DFT results

| Compound | Case | Theory | Remark | Result |
|---|---|---|---|---|
| ZnO (P63mc) with Ce on 2.78% of the Zn sites (1.2×10²¹ cm⁻³) | periodic array of neutral dopants, at the undoped r2SCAN lattice, site symmetry m, no spin-orbit coupling | HSE06 on r2SCAN geometries | this method missed its lab check; another form is close in energy, and other methods may prefer it | increase in the optical gap ΔE_g,opt (undoped host, rigid bands, equal electron density) 1.320 eV; optical effective mass of the undoped host in the rigid-band approximation at the same electron concentration 0.447 m₀; unscreened plasma frequency ħω_p (rigid-band model of the undoped host, same electron density) 1.90 eV |
| GaAs (F-43m) with Sn on 3.12% of the As sites (6.9×10²⁰ cm⁻³) | periodic array of neutral dopants, at the undoped r2SCAN lattice, no spin-orbit coupling | TASK on r2SCAN geometries | the same calculation in HSE06 missed its lab check | rigid-band blue shift of the absorption edge of the undoped host at the same hole density 0.421 eV; rigid-band m*_opt of the dopant-free host at matched hole concentration 0.400 m₀; rigid-band unscreened plasma energy of the pristine host at equal hole density 1.54 eV |
| cubic ZnS (F-43m) doped with Al on 6.25% of the Zn sites (1.6×10²¹ cm⁻³) | periodic neutral impurities, r2SCAN lattice of the undoped host, spin-orbit coupling neglected | TASK on r2SCAN geometries | the same calculation in HSE06 missed its lab check | increase in the optical gap ΔE_g,opt (undoped host, rigid bands, equal electron density) 1.102 eV; optical effective mass of the undoped host in the rigid-band approximation at the same electron concentration 0.498 m₀; unscreened plasma frequency ħω_p (rigid-band model of the undoped host, same electron density) 2.10 eV |
| Cl-doped GaN (P63mc, 2.78% of N sites substituted, 1.2×10²¹ cm⁻³) | periodic neutral impurities, r2SCAN lattice of the undoped host, spin-orbit coupling neglected | HSE06 on r2SCAN geometries | this method missed its lab check | increase in the optical gap ΔE_g,opt (undoped host, rigid bands, equal electron density) 2.121 eV; optical effective mass of the undoped host in the rigid-band approximation at the same electron concentration 0.582 m₀; unscreened plasma frequency ħω_p (rigid-band model of the undoped host, same electron density) 2.41 eV |
| R3m γ-InSe with 6.25% P_Se (P concentration 1.1×10²¹ cm⁻³) | layered bulk, q = 0 dopants in a periodic supercell, site adjacent to 3 In on the −z side of its layer, cell fixed at the host r2SCAN+rVV10 lattice, dopant site 3m, spin-orbit coupling not included | HSE06 on r2SCAN+rVV10 geometries | this method missed its lab check; another form is close in energy, and other methods may prefer it | rigid-band blue shift of the absorption edge of the undoped host at the same hole density 0.926 eV; rigid-band m*_opt of the dopant-free host at matched hole concentration 0.640 m₀; rigid-band unscreened plasma energy of the pristine host at equal hole density 1.51 eV |
| GaSb (F-43m) with Mg on 6.25% of the Ga sites (1.1×10²¹ cm⁻³) | periodic array of neutral dopants, at the undoped r2SCAN+rVV10 lattice, no spin-orbit coupling | TASK on r2SCAN geometries | the same calculation in HSE06 missed its lab check | absorption-edge blueshift 0.790 eV; hole optical effective mass 0.358 m₀; bare plasma energy 2.06 eV |
| 2H-MoTe2 (P63/mmc) with Sb on 2.08% of the Te sites (5.4×10²⁰ cm⁻³) | bulk layered crystal, periodic array of neutral dopants, at the undoped r2SCAN+rVV10 lattice, no spin-orbit coupling | TASK on r2SCAN+rVV10 geometries | the same calculation in HSE06 missed its lab check; the sampled k-points may miss some valleys | increase in the optical gap ΔE_g,opt (undoped host, equal hole density in jellium) 0.103 eV; optical effective mass of the undoped host with the same number of holes in a jellium background 1.13 m₀; unscreened plasma energy of the pristine host with as many holes and a uniform compensating background charge 0.812 eV |
| chlorine-doped P6₃mc GaN with 1.39% substitution on the nitrogen sublattice (6.1×10²⁰ dopant atoms/cm³) | periodic neutral impurities, r2SCAN lattice of the undoped host, spin-orbit coupling neglected | LAK on r2SCAN geometries | the same calculation in HSE06 missed its lab check | increase in the optical gap ΔE_g,opt (undoped host, rigid bands, equal electron density) 1.488 eV; optical effective mass of the undoped host in the rigid-band approximation at the same electron concentration 0.460 m₀; unscreened plasma frequency ħω_p (rigid-band model of the undoped host, same electron density) 1.91 eV |
| Te-doped GaAlAs2 (P-4m2, 3.12% of As sites substituted, 6.8×10²⁰ cm⁻³) | ordered alloy, periodic dopants in charge state q = 0, undoped lattice parameters from r2SCAN, w/o SOC | HSE06 on r2SCAN geometries | this method missed its lab check | increase in the optical gap ΔE_g,opt (undoped host, rigid bands, equal electron density) 0.358 eV; optical effective mass of the undoped host in the rigid-band approximation at the same electron concentration 0.325 m₀; unscreened plasma frequency ħω_p (rigid-band model of the undoped host, same electron density) 1.70 eV |
| F-43m ZnSe host with lithium incorporated at 1.56% of the zinc lattice positions (3.4×10²⁰ cm⁻³) | periodic neutral impurities, r2SCAN lattice of the undoped host, spin-orbit coupling neglected | LAK on r2SCAN geometries | the same calculation in HSE06 missed its lab check | rigid-band blue shift of the absorption edge of the undoped host at the same hole density 0.178 eV; rigid-band m*_opt of the dopant-free host at matched hole concentration 0.702 m₀; rigid-band unscreened plasma energy of the pristine host at equal hole density 0.821 eV |
| F-43m GaSb host with beryllium incorporated at 1.56% of the gallium lattice positions (2.7×10²⁰ cm⁻³) | ordered doping with neutral centers, lattice parameters constrained to undoped r2SCAN+rVV10 values, excluding spin-orbit coupling | TASK on r2SCAN geometries | the same calculation in HSE06 missed its lab check | absorption-edge blueshift 0.323 eV; hole optical effective mass 0.295 m₀; bare plasma energy 1.13 eV |
| GaAlAs2 (P-4m2) with Cd on 6.25% of the Al sites (6.8×10²⁰ cm⁻³) | ordered alloy, periodic array of neutral dopants, at the undoped r2SCAN lattice, no spin-orbit coupling | HSE06 on r2SCAN geometries | this method missed its lab check | rigid-band blue shift of the absorption edge of the undoped host at the same hole density 0.254 eV; rigid-band m*_opt of the dopant-free host at matched hole concentration 0.470 m₀; rigid-band unscreened plasma energy of the pristine host at equal hole density 1.42 eV |